| Crystal | Space group | Theory | Result |
|---|---|---|---|
| ScPd$_2$Au | P4/mmm, no. 123 | DFT-r2SCAN | interband ε2 (3 eV) 15; interband ε2 (5 eV) 6.5 |
| Ti$_3$Ni$_4$P$_4$ | Immm, no. 71 | DFT-r2SCAN | interband ε2 (0.5 eV) 51; interband ε2 (0.75 eV) 33; interband ε2 (1 eV) 30; interband ε2 (1.25 eV) 27; interband ε2 (1.5 eV) 22; interband ε2 (2 eV) 21 |
| NbMoPd$_4$ | Pmmm, no. 47 | DFT-r2SCAN | interband ε2 (0.5 eV) 50; interband ε2 (0.75 eV) 42; interband ε2 (1 eV) 32; interband ε2 (1.25 eV) 37; interband ε2 (1.5 eV) 31; interband ε2 (2 eV) 27 |
| La$_3$PtAu$_2$ | Immm, no. 71 | DFT-r2SCAN | interband ε2 (3 eV) 3.8; interband ε2 (5 eV) 4.6 |
| BaSrAg$_2$Zn$_2$ | P-3m1, no. 164 | DFT-r2SCAN | interband ε2 (0.5 eV) 75; interband ε2 (0.75 eV) 37; interband ε2 (1 eV) 23; interband ε2 (1.25 eV) 22; interband ε2 (1.5 eV) 14; interband ε2 (2 eV) 10 |
| La$_2$Ga$_3$Sn$_3$ | Pmmm, no. 47 | DFT-r2SCAN | interband ε2 (3 eV) 11; interband ε2 (5 eV) 7.1 |
| Y$_2$CuZn | Fm-3m, no. 225 | DFT-r2SCAN | interband ε2 (3 eV) 9.1; interband ε2 (5 eV) 6.2 |
| Ti$_4$AlPN$_2$ | P-6m2, no. 187 | DFT-r2SCAN | interband ε2 (0.5 eV) 62; interband ε2 (0.75 eV) 44; interband ε2 (1 eV) 38; interband ε2 (1.25 eV) 30; interband ε2 (1.5 eV) 25; interband ε2 (2 eV) 22 |
| Ca$_5$Au$_3$ | P6$_3$/mcm, no. 193 | DFT-r2SCAN | interband ε2 (3 eV) 1.2; interband ε2 (5 eV) 4.6 |
| Mo$_{12}$PtGe$_3$ | Pmmm, no. 47 | DFT-r2SCAN | interband ε2 (3 eV) 24; interband ε2 (5 eV) 12 |
| MgRh$_2$Sn | Fm-3m, no. 225 | DFT-r2SCAN | interband ε2 (0.5 eV) 18; interband ε2 (0.75 eV) 25; interband ε2 (1 eV) 22; interband ε2 (1.25 eV) 20; interband ε2 (1.5 eV) 17; interband ε2 (2 eV) 16 |
| LaRuPF | P4/nmm | DFT-r2SCAN | interband ε2 (3 eV) 7.6; interband ε2 (5 eV) 7.0 |
| Ta$_3$Nb$_2$Fe$_2$ | I4/mmm, no. 139 | DFT-r2SCAN | interband ε2 (3 eV) 16; interband ε2 (5 eV) 15 |
| Fe$_2$ZnAl$_3$ | P4/mmm, no. 123 | DFT-r2SCAN | interband ε2 (3 eV) 16; interband ε2 (5 eV) 10 |
| Ba$_2$Au$_4$ZnGe$_3$ | P-4m2, no. 115 | DFT-r2SCAN | interband ε2 (3 eV) 10; interband ε2 (5 eV) 5.8 |
| Ba$_4$AgZn$_3$ | Pmm2, no. 25 | DFT-r2SCAN | interband ε2 (0.5 eV) 59; interband ε2 (0.75 eV) 31; interband ε2 (1 eV) 26; interband ε2 (1.25 eV) 26; interband ε2 (1.5 eV) 19; interband ε2 (2 eV) 11 |